{"formula": "Pb2ZrTiO6", "sg": "P4mm", "case": "-2% biaxial strain in the (001) plane", "xc": "AM05", "electron effective mass [m0]": 0.83}
{"formula": "CdF4Sr", "sg": "No. 123", "xc": "DFT-PBEsol", "electron effective mass [m0]": 0.50}
{"formula": "GaBiO4", "sg": "P3121", "case": "+3% biaxial strain in the (0001) plane, other dimensions held", "xc": "DFT-PBE", "electron effective mass [m0]": 0.45}
{"formula": "HgZnSe2", "sg": "P63mc", "xc": "DFT-r2SCAN", "remark": "doubtful: the gap is so narrow that the bands may be inverted", "electron effective mass [m0]": 0.03}
{"formula": "Cl6SnTl2", "sg": "No. 225", "xc": "DFT-PBEsol", "electron effective mass [m0]": 0.42}
{"formula": "ordered CuCl0.5Br0.5", "sg": "No. 156", "xc": "GFN1-xTB (tight binding)", "electron effective mass [m0]": 0.38}
{"formula": "Br2MoO2", "sg": "No. 9", "case": "+4.5% shear, axes [001] and [010]", "xc": "rev-vdW-DF2", "electron effective mass [m0]": 0.98}
{"formula": "Cs2I2Ni3P2", "sg": "No. 42", "case": "biaxially strained by -0.5% in the (100) plane", "xc": "DFT-PBEsol", "electron effective mass [m0]": 0.76}
{"formula": "GeHfN4Si", "sg": "No. 6", "xc": "DFT-PBE", "electron effective mass [m0]": 0.52}
{"formula": "rhombohedral LiNbO3", "sg": "No. 161", "case": "-2% [1-100] uniaxial strain", "xc": "DFT-PBEsol", "remark": "doubtful", "electron effective mass [m0]": 1.22}
{"formula": "SrSnBr4", "sg": "P4/nmm", "xc": "r2SCAN+rVV10", "electron effective mass [m0]": 0.57}
{"formula": "CdCs2I6Sn", "sg": "No. 83", "case": "under biaxial strain of +1.5% in the (100) plane, other dimensions fixed", "xc": "DFT-PBEsol", "remark": "doubtful", "electron effective mass [m0]": 0.36}
{"formula": "F6NaTlZn2", "sg": "No. 25", "case": "pressure: 5 GPa", "xc": "DFT-PBEsol", "electron effective mass [m0]": 0.59}
{"formula": "PbHgSe2", "sg": "P3m1", "xc": "rev-vdW-DF2", "remark": "doubtful", "electron effective mass [m0]": 0.36}
{"formula": "ordered SnS0.5Se1.5", "sg": "No. 12", "case": "biaxially strained by -1% in the (100) plane", "xc": "PBE+D3(BJ)", "remark": "doubtful", "electron effective mass [m0]": 0.30}
{"formula": "I3Sb", "sg": "No. 173", "case": "-2.4% [11-20] uniaxial strain", "xc": "rev-vdW-DF2", "electron effective mass [m0]": 0.43}